adsorbate-free W(110) against non-crystalline Si₃N₄ with 4.3 NH₂ and 4.3 NH per square nanometre, initial uptake of HfI4 after the inhibitor acetylacetone (enol) (100 Pa; a full layer wherever it stays), under 10 Pa of precursor by transition-state theory on optB88-vdW//r²SCAN+rVV10 (no better than guessing on published processes) (remark: r2SCAN+rVV10 missed its lab check on sticking probabilities; first steps on ideal surfaces, not a film's selectivity; one patch of a glass that a learned potential made; the limits are for a further step that takes 1 s or no time; the slab has a lower form; this approach missed its lab check on selectivity; uptake on Si3N4 may be too high) => lower estimate of log10 of the relative uptake rate, W(110) vs. Si₃N₄, at T = 150 °C -17.4, lower estimate of log10 of the relative uptake rate, W(110) vs. Si₃N₄, at T = 250 °C 12.9, lower estimate of log10 of the relative uptake rate, W(110) vs. Si₃N₄, at T = 350 °C 9.1, upper bound on log10 of the uptake-rate ratio, W(110) to Si₃N₄, at 150 °C 38.8, upper bound on log10 of the uptake-rate ratio, W(110) to Si₃N₄, at 250 °C 31.6, upper bound on log10 of the uptake-rate ratio, W(110) to Si₃N₄, at 350 °C 26.7